crystal  symmetry  functional  result
orthorhombic KPdUSe3  #63  HSE06 hybrid DFT  calculated E_g^dir 0.96 eV
monoclinic Ba3Ir2Zn  #14  r2SCAN meta-GGA  principal EFG component V_zz at the Zn site -12.1 ×10²¹ V/m²; asymmetry parameter η of the Zn EFG tensor 0.04; magnitude of e²qQ/h at the Zn site 35.6 MHz; highest Zn NQR frequency 10.7 MHz
monoclinic Ba3SrY8Cu4O20  #6  r2SCAN meta-GGA  density-of-states mass of conduction electrons 6.5 m0; conduction band effective density of states N_c at 300 K 4.2e+20 cm⁻³; energy of the next same-spin conduction band above the lowest conduction band 0.00 eV; energy distance to the bottom of the conduction band of opposite spin 0.07 eV; hole eff. mass 4.6 m0; valence-band density-of-states effective mass 5.8 m0
orthorhombic Mg14CoGa  #38  r2SCAN meta-GGA  formation energy 0.0 eV per atom
cubic VMo3  #225  r2SCAN meta-GGA  real permittivity ε′ at 633 nm -1.0; imaginary dielectric function ε_2(633 nm) 29
orthorhombic Sc3HfGa4  #51  r2SCAN meta-GGA  avg. Bader vol. (Sc) 12.1 Å³; avg. Bader vol. (Hf) 17.9 Å³; avg. Bader vol. (Ga) 23.3 Å³
Mg2Al2S5  P-3m1  r2SCAN+rVV10  average net Bader charge per Mg atom 1.71 e; average net Bader charge per Al atom 2.33 e; average net Bader charge per S atom -1.62 e
Y5Zn2In  I4/mcm  r2SCAN meta-GGA  avg. Bader vol. (Y) 20.4 Å³; avg. Bader vol. (Zn) 32.5 Å³; avg. Bader vol. (In) 45.3 Å³
cubic MgTiPtZn  #216  r2SCAN meta-GGA  calculated smallest same-k valence-to-conduction gap with SOC 1.24 eV
RbKH2  R-3m  HSE06 hybrid DFT  calculated E_g^dir 4.13 eV; calculated E_g^SOC 4.13 eV
rhombohedral Co2ZnC  #160  r2SCAN meta-GGA  ε_2^inter(3 eV) 12; ε_2^inter(5 eV) 14
orthorhombic In2Ga6Al  #65  r2SCAN meta-GGA  ε_2^inter(0.5 eV) 150; ε_2^inter(0.75 eV) 100; ε_2^inter(1 eV) 87; ε_2^inter(1.25 eV) 76; ε_2^inter(1.5 eV) 56; ε_2^inter(2 eV) 28